A Ga atom (with a share of the trapped electrons; neighbours O at 1.88, 1.90 and 1.92 Å; nearest metal In at 2.60 Å; 2.47 Å from the defect) at interstitial H (charge -1; as a hydroxyl; nearest metals Ga at 2.5 Å, Ga at 2.6 Å, In at 2.8 Å, In at 3.0 Å and In at 3.1 Å) in amorphous In-Ga oxide (In:Ga = 1:2) was studied in r²SCAN (remark: a learned potential made the glass; metals trap two of the electrons, and in HSE06 such forms are almost never as stable as charge +1; includes a lasting rearrangement of the glass), where its change in s-orbital occupation in the atomic sphere relative to the same atom in the defect-free structure equals 0.07.
An O atom (of a hydroxyl; neighbours Zn at 2.07 Å (which has 4 O), Zn at 2.10 Å (4 O), In at 2.20 Å (5 O); H at 0.982 Å; 0.98 Å from the defect) at interstitial H (charge -1; as a hydroxyl; nearest metals Zn at 2.3 Å, Zn at 2.3 Å, Zn at 2.6 Å, In at 2.6 Å and In at 2.6 Å) in amorphous In-Zn oxide (In:Zn = 1:5) was studied in HSE06 on r²SCAN geometries (remark: such values missed their lab check; a learned potential made the glass; metals trap two of the electrons, and in HSE06 such forms are almost never as stable as charge +1), where its ¹⁷O quadrupolar coupling constant C_Q equals -5.33 MHz and its electric-field-gradient (EFG) asymmetry η equals 0.29.
Within RPBE, a Si dangling bond bonded back to two Si atoms and one O atom near the interface between SiO2 and Si(001), model 3 (0.7 Å into the Si from interface 2, total charge 0, reaction: Si-H + HF → Si-F + H2) (remark: one path at one site in one model; an end point may not be fully relaxed; not checked against measurements) is found to have a forward activation energy of 1.19 eV.
Within PBEsol on r²SCAN+rVV10 geometries, a ferroelectric Pca2_1 ZrO2(001) film sandwiched between Re(0001) electrodes under short-circuit conditions (8 cation monolayers, misfit taken up by straining the hcp Re, atomically abrupt interfaces, no domain walls, polarization referred to the cubic fluorite structure) (remark: not checked against measurements; the electrode is strained by up to 6.0%) is found to have an out-of-plane electric field E_film (negative if opposed to the polarization P) of 4.7 MV/cm.
Within r²SCAN on HSE06 geometries, an interstitial H atom paired with a substitutional La impurity at the Hf site (H_i–La_Hf) in ordered Hf0.5Zr0.5O2 (Pc) (polar orthorhombic phase, Hf and Zr in alternate (001) planes, charge +1, spin 1/2, about C1 symmetry, nucleus: Zr with 7 O at 2.02 to 2.30 Å, 4.01 Å from the atom with the most spin) (remark: a lower, rearranged state exists) is found to have a quadrupolar coupling constant of ⁹¹Zr of 24.8 MHz and a spin density integrated over the atom's Voronoi cell of 0.007 electrons.
the gas-phase ion-pair formation e⁻ + CrO2H(OiPr) → CrO2(OiPr)⁺ (rearranged) + H⁻ + e⁻ was studied in CCSD(T)//ωB97X-D3(BJ) (remark: not checked against measurements; some of this molecule's thresholds have a large triples correction), where its 0 K thermochemical threshold energy equals 9.83 eV.
An O atom (bonded to 2 Ga and 1 Zn; 3.89 Å from the defect) at an O vacancy with one H 3.6 Å away (charge -1; as H on metal; the missing O was bonded to 2 Ga and 1 Zn; the metals nearest to the vacant site are Ga at 1.5 Å, Ga at 1.6 Å, Zn at 2.1 Å, Ga at 3.2 Å and Ga at 3.2 Å) in amorphous ternary oxide containing gallium and zinc in a mole ratio of 2 to 1 was studied in LAK on r²SCAN geometries (remark: such values missed their lab check; a learned potential made the glass; metals trap two of the electrons; includes a lasting rearrangement of the glass), where its ¹⁷O quadrupolar coupling constant C_Q equals 5.71 MHz.
Within HSE, O vacancy with added N near the amorphous HfO2/amorphous InGaZn4O7 interface (distance from interface 1 into the amorphous InGaZn4O7: 2.7 Å) (remark: one site in one model; the defect moves or rebonds away from this site; its depth differs with its charge) is found to have a net spin magnetic moment in charge state +3 of 0.00 μ_B, a shortest bond length of the N atom, to O, charge state +3 of 1.401 Å and an IAO charge of the N atom, charge state +3 of -0.23 e.
Within r²SCAN, an additional O atom in a-TaB2 (in one cell, at the most stable site, with nearby atoms B 1.49, Ta 2.07, Ta 2.14, Ta 2.17 Å away) (remark: a most stable site has a host atom moved to another place, and a lower one may have been missed; a learned potential made the glass) is found to have an O vibrational frequency (frozen host, lowest of three modes) of 467 cm-1, a middle of the three O normal-mode frequencies in a rigid host of 471 cm-1 and an O vib. freq. (highest of 3, fixed host) of 723 cm-1.
an indium adatom on tantalum (110) was studied in transition-state theory on r²SCAN+rVV10 (remark: this method missed its lab check on barriers), where its hop frequency per pathway in the easiest direction at 25 °C equals 7.5e+09 s⁻¹, its hop frequency per pathway in the easiest direction at 100 °C equals 2.3e+10 s⁻¹ and its hop frequency per pathway in the easiest direction at 250 °C equals 7.8e+10 s⁻¹.
Within ωB97M-V/SMD//B3LYP-D4, the third transition state in the aqueous cleavage of the Si-O bond of Si(NH2)2(OH)-OSiH3 (a cluster model of silicon oxynitride) by F⁻ with NH4⁺ (3 further explicit waters, etchant at 1 mol/L, its parts already together, associative path; at this point: Si-F forms) is found to have a WBI(Si–O_leaving) of 0.65, an IAO-derived charge of the silicon center of 1.83 e, a partial charge on the leaving oxygen from intrinsic atomic orbital analysis of -1.03 e and a Wiberg bond index (WBI) for the incipient Si–F bond of 0.13.
HfS2 in space group P-3m1 doped to 1.7×10²¹ cm⁻³ with N on the S sublattice (5.56% of sites) (undoped r2SCAN+rVV10 cell shape and volume, layered bulk with periodically placed neutral dopants) was studied in r²SCAN on r²SCAN+rVV10 geometries (remark: not checked against measurements), where its SOC-induced change in E_VBM − EF (undoped host, rigid-band approximation, same hole concentration) equals -0.001 eV.
the acid dissociation equilibrium [Ru(C3H4N2)2(H2O)4]³⁺ ⇌ [Ru(C3H4N2)2(OH)(H2O)3]²⁺ + H⁺ in water (ligand, in any protonation state: imidazole) was studied in LC-ωPBE-D3(BJ)/SMD//B3LYP-D4 with no outer waters and a literature proton hydration energy (remark: the same calculation in ωB97M-V/SMD missed its lab check; the method's mean absolute error on like measurements is 4.1 log units), where its pKa value at 25 °C equals -2.9.
the •Ga≡As3 defect near the Al2O3/In0.5Ga0.5As(110) interface (0.8 Å into the In0.5Ga0.5As from interface 2, the lower (110) face of In0.5Ga0.5As against Al2O3, total charge 0, reaction: Ga• + HF → Ga-F + H) was studied in HISS (remark: one path at one site in one model; not checked against measurements), where its energy of the separated products relative to the separated reactants equals 0.56 eV.
a free-standing wurtzite (P6_3mc) AlN(0001) slab with 7 cation layers (2×2 slab, 3 OH⁻ on the positive face and 3 H⁺ on the negative face, 1 Y on the Al sublattice per 33 Å² cell, in the outermost cation layer next to the OH⁻-covered face) was studied in r²SCAN on r²SCAN+rVV10 geometries (remark: the same calculation in r2SCAN+rVV10 missed its lab check; includes a lasting rearrangement of the host), where its Y segregation energy relative to the slab centre (negative if favourable) equals -3.806 eV per Y.
Substitutional Mo (Mo_C) in carbon (Fd-3m) (charge +1, spin 1/2, about C2v symmetry, nucleus: C with 3 C at 1.50 to 1.54 Å and 1 Mo at 1.86 Å, 1.86 Å from the atom with the most spin, mean of 2 alike) was studied in r²SCAN on HSE06 geometries (remark: in a test radical the isotropic part was over 25% off the all-electron value), where its carbon-13 contact hyperfine coupling equals -12.1 MHz and its axial component b of the carbon-13 hyperfine tensor (A∥ = a + 2b) equals -1.13 MHz.
CoCl2* + H* → CoCl* + HCl* on CoSi2(111) (Si termination, precovered with 10.8 H per nm²) (A = 1.12 nm²) was studied in RPBE//rev-vdW-DF2 (remark: the layer rearranges into a higher form than its reference, and a lower one may exist; the clean surface's value is doubtful; the barrier may be too low, as DFT didn't follow the whole path), where its transition-state energy relative to that on the clean surface, both referenced to the gas phase equals 0.57 eV.
Within HSE06 (relaxed in HSE06), V_O in amorphous Ga-Sn-O (Ga:Sn = 1:1 at. ratio) (remark: a learned potential made the glass; probably too shallow; leaves out levels buried in the valence band; some of its traps are shallow in r2SCAN, and may ionise in a larger cell) is found to have an inter-site standard deviation of the occupied defect-state Kohn-Sham eigenvalue, charge 0 of 0.40 eV.
an S vacancy near the interface of amorphous HfO2 on monolayer MoS2 (1.5 Å into the monolayer MoS2 from interface 2, total charge +1, reaction: H in the S vacancy → the vacancy + H on a nearby anion) was studied in r²SCAN+rVV10 (remark: one path at one site in one model; the products have a lower arrangement; only H's modes are counted; not checked against measurements), where its zero-point energy contribution to the forward reaction barrier for hydrogen (¹H) equals 0.012 eV, its forward-barrier shift from zero-point motion with deuterium equals 0.008 eV, its ZPVE correction to the reverse reaction barrier with H equals -0.118 eV, its ZPE correction to the reverse activation energy (D) equals -0.083 eV, its ZPE correction to the reaction energy (H) equals 0.130 eV and its zero-point energy contribution to ΔE of reaction, with deuterium equals 0.092 eV.
A substitutional Br impurity at the O site (Br_O) in bixbyite indium sesquioxide (charge +2, spin 1/2, about C1 symmetry, nucleus: In with 6 O at 2.11 to 2.27 Å, 2.27 Å from the atom with the most spin) was studied in r²SCAN on HSE06 geometries, where its NQCC of ¹¹⁵In equals 144 MHz and its spin density integrated over the atom's Voronoi cell equals -0.005 electrons.
Within harmonic transition-state theory on optB88-vdW//rev-vdW-DF2, RhCl(PF3)2(a) → RhCl(PF3)(a) + PF3(a) on oxygen-precovered rhodium (111) at 5.1 O nm⁻² (A = 1.57 nm²) (remark: the same calculation in rev-vdW-DF2 missed its lab check on clean surfaces' barriers; the barrier may be too high, as the path starts above the reactants' lowest state; may be too fast, as any rise to the separated fragments isn't counted) is found to have a log10 of the forward rate constant in s⁻¹ at 200 °C of 5.4, a log10 of the forward rate constant in s⁻¹ at 300 °C of 6.6, a log10 of the forward rate constant in s⁻¹ at 400 °C of 7.5 and a log10(reaction probability per collision from the gas) at 300 °C, site blocking by the layer ignored of 0.0.
Within DD-r²SCAN, C on O's site next to interstitial Na in alpha-quartz SiO2 (P3221) (in its lowest form at each charge) (remark: not checked against measurements) is found to have a defect relaxation volume for q = 0 of 24.3 Å^3.
a shorted capacitor of polar (Pca21) ZrO2 (111) between Ru(0001) electrodes (6 cation planes thick, hcp Ru strained to fit the film, abrupt single-domain model, polarization counted from cubic fluorite, with 1/2 O added and 1/2 H added for each outermost cation at its top interface, polarized away from the top interface) was studied in LDA on r²SCAN+rVV10 geometries (remark: not checked against measurements; includes any change in the interface's reconstruction), where its interfacial OH formation energy relative to the stoichiometric interface, with O2 and H2 at 0 K and no corrections equals -3.16 eV per OH added.
Within r²SCAN with HSE06 band edges, a substitutional Pt impurity at the Sn site (Pt_Sn) in rutile stannic oxide is found to have a 0–0 transition energy for electron capture starting from charge state +1 of 1.63 eV, a relaxation energy for electron capture in charge state +1 of 0.58 eV, an average phonon energy ⟨ħω⟩ for electron trapping at a defect of charge +1 of 80 meV, a Huang–Rhys factor S (lower bound, electron capture, q = +1) of 7.3, a classical electron capture barrier for charge state +1 of 0.47 eV and a 300 K emission peak width (FWHM) for capture of a CBM electron by the +1 charge state of 0.53 eV.